Q: What does HISS give for oxygen vacancy with incorporated nitrogen near the interface between amorphous HfO2 and the amorphous SiO2 beneath it (1.2 Å into the a-HfO2 from interface 1) (remark: one site in one model; not checked against measurements)?
A: The Eb(N) at constant q = 0 (vs. free N atom, Eb > 0 means bound) is 5.97 eV and the N binding energy with EF at the conduction band edge of a-HfO2 (free-atom reference, positive = bound) is 9.70 eV.

Q: What does HISS give for oxygen vacancy with incorporated nitrogen near the interface between amorphous SiO2 and the amorphous InGaZnO4 beneath it (6.4 Å into the a-InGaZnO4 from interface 1) (remark: one site in one model; a nearby site is lower; a lower state of another sort isn't counted; a lower structure may be missing; the defect moves or rebonds away from this site; includes a wider rearrangement of the stack; an unsure charge correction; not checked against measurements)?
A: The nitrogen binding energy (positive when bound, relative to the free atom) for EF at the top of the valence band of amorphous InGaZnO4 is 11.19 eV.